First-principles data

## Nb5W4 intermetallic (space group I4/mmm), (107) surface plane
DFT-r2SCAN results
surface energy per unit area: 2.95 J/m2

## KBiO2 (potassium bismuth oxide) (space group C2/c)
an optimally tuned hybrid (PBE-based) results
tuned short-range Fock exchange fraction α: 21.2 %
mean-square spread of the Wannier orbital chosen for optimal tuning: 1.14 Å²

## Cu15Al4Sn intermetallic (space group P4/mmm)
DFT-r2SCAN results
current spin polarization P (majority minus minority): 0.00 %
lowest Drude plasma frequency in any crystal direction: 6.75 eV
ω_p (maximum over directions): 7.87 eV
ρλ: 9.0 10⁻¹⁶ Ω m²
resistivity × electron MFP, best axis: 8.4 10⁻¹⁶ Ω m²
resistivity times electron mean free path along the axis where the product is largest: 10.6 10⁻¹⁶ Ω m²

## Ho2Nb3Si4 (space group Pnma)
DFT-r2SCAN results
modulus of rigidity: 103 GPa
elastic modulus: 251 GPa

## MgBe2Se3 (magnesium beryllium selenide) (space group Cc)
a fit to the RPA's screening (on r2SCAN's bands) results
inverse screening radius: 1.22 Å⁻¹

## B20 nickel monosilicide (210) (space group P213), no spin
DFT-r2SCAN results
surface energy per unit area: 1.00 J/m2

## Bi2SnTe4 (bismuth tin telluride) (space group R-3m)
r2SCAN+rVV10 results
modulus of rigidity: 22 GPa
elastic modulus: 55 GPa

## Zr20Hf5C25N (space group I4), no spin
DFT-r2SCAN results
enthalpy of formation: -0.97 eV per atom

## BiAl31N32 (bismuth aluminum nitride) (space group P-43m), (110) surface plane
DFT-r2SCAN results
surface energy per unit area: 2.09 J/m2

## PbHg7Zn24Se32 (lead mercury zinc selenide) (space group Cm)
HSEsol results
computed fundamental gap including spin–orbit effects: 1.25 eV
volumetric mass density: 6.19 g cm⁻³
energy relative to competing phases: 24 meV atom⁻¹

## Y4PbS2 (space group Cmcm), (023) surface
DFT-r2SCAN results
surface energy per unit area: 0.95 J/m2

## Nb3Te4 (niobium telluride) (space group P63/m), (21-30) surface plane
DFT-PBEsol results
surface energy per unit area: 0.73 J/m2

## Hg3Mg8GeS12 (space group P1)
r2SCANh results
computed E_g (direct): 2.15 eV
computed fundamental gap including spin–orbit effects: 1.82 eV
volumetric mass density: 3.67 g cm⁻³
energy relative to competing phases: 93 meV atom⁻¹

## BaInAs (barium indium arsenide) (space group Pnma)
DFT-r2SCAN results
V/N: 32.3 Å³ per atom

## Sc4SiN3 (space group P63/mmc), (10-11) surface
DFT-r2SCAN results
surface energy per unit area: 1.69 J/m2

## Mo5Cr4 (space group I4/mmm), (301) surface, no spin
DFT (LDA) results
surface energy per unit area: 3.18 J/m2

## Ni2GaO4 (nickel gallium oxide) (space group Fd-3m)
DFT-r2SCAN results
enthalpy of formation: -1.48 eV per atom

## LiMnAsO4 (space group Pnma), (201) surface
r2SCAN+U results
remark: may be polar
surface energy per unit area: 0.75 J/m2

## PtCu7P8N16 (space group I-4)
B3LYP results
enthalpy of formation: -0.06 eV per atom

## ThTaN3 (thorium tantalum nitride) (space group Pnma)
DFT-r2SCAN results
computed band gap E_g: 0.96 eV

## CaV3O8 (calcium vanadium oxide) (space group P21/m), (011) surface plane
r2SCAN+U results
surface energy per unit area: 0.57 J/m2

## BaIn2 intermetallic (space group Imma), (121) surface plane
DFT-r2SCAN results
work function Φ: 3.15 eV

## ordered Ba0.5Sr0.5TiO3 (space group P4/mmm)
G0W0 with spin-orbit coupling results
computed band gap E_g: 3.44 eV
observed: Ba0.5Sr0.5TiO3 (alloy, Pm-3m): optical gap 3.05 eV (film, spin-coated at 5500 rpm on Si(100), annealed 850 C, reflectance Tauc plot)

## Hf4CN3 (space group R-3m), interstitial S
DFT-r2SCAN results
total magnetic moment of the cell with one extra S atom relative to the pristine cell: 0.00 μB